Simulation summary

With PBEsol, we obtain for Ti4C3N in R-3m a heat of formation of -1.2 eV per atom.

Calculations on ordered Ge0.75Si1.25C in Pm with PBE yield a heat of formation of 0.5 eV per atom.

Calculations on Ti6Ni16Ge7 in Fm-3m with r²SCAN (remark: doubtful: it includes the strain energy of another functional's geometry) yield a heat of formation of -0.5 eV per atom.

With SevenNet-0 (machine-learned potential), we obtain for a free-standing 2D crystal of PtPdBrCl3 (remark: doubtful: it relaxed to a cell whose proportions differ from the given one's by over 8%) a heat of formation of -0.5 eV per atom.